When C incorporated on the N sublattice (C$_{\mathrm{N}}$) (next to 3 Al and 3 Y) in YInAlN$_{3}$ (P3m1, No. 156) (1 out of 12) is calculated with DFT (PBE), the maximum site-projected spin moment is 0.248 μB.
We ran DFT (PBE) on ordered Mg$_{0.4}$Cd$_{0.4}$Zn$_{0.2}$S$_{0.6}$Se$_{0.4}$ (P1, No. 1) and found that its orientationally averaged effective hole mass (harmonic average) is 0.704 m_e.
When NiAsP(010) surface (Pca2$_{1}$, No. 29) (11.1 Å thick film) is calculated with DFT-LDA (remark: doubtful), the density of states within about 0.2 eV of the Fermi energy is 0.150 states/eV per atom.
When Sb incorporated on the Pb sublattice (Sb$_{\mathrm{Pb}}$) (site 6 of 6) in Pb$_{6}$SSe$_{3}$Te$_{2}$ (P3m1, No. 156) (1 out of 18) is calculated with AM05 (remark: doubtful: it includes the strain energy of another functional's geometry), the energy of substitution is 1.3 eV.
We ran DFT-LDA on an atomically thin sheet of TiSnS$_{2}$Se$_{2}$ (Cm, No. 8) (1L) and found that its total DOS at the Fermi energy is 0.192 states/eV per atom.
We ran DFT (PBEsol) on hexagonal zinc telluride(11$\bar{2}$0) surface (P6$_{3}$mc, No. 186) (4.4 Å thick film) (remark: doubtful: it includes the strain energy of another functional's geometry) and found that its specific surface energy is 0.3 J m-2. Measurements on ZnTe (F-43m) find a surface energy of 0.56 J/m² ((110) face, fracture energy, fracture experiments).
When TiVSi4 (P2/c) is calculated with r²SCAN+rVV10 (remark: doubtful: it includes the strain energy of another functional's geometry), the ΔE$_{f}$ is -0.5 eV atom⁻¹.
We ran DFT-LDA on Sb incorporated on the Se sublattice (Sb$_{\mathrm{Se}}$) (next to 3 Mo) in NbMoSe$_{4}$ (P$\bar{6}$m2, No. 187) (x_Sb = 25%) and found that its density of states within about 0.4 eV of the Fermi energy is 0.721 states/eV per atom.